Calculated properties

Q: What does r2SCAN+rVV10 give for YAsTe (Pnma)?
A: The density is 6.41 g/cc, the E_compound − E_competing phases is -44 meV/atom and the atomisation energy per atom is 4.68 eV atom⁻¹.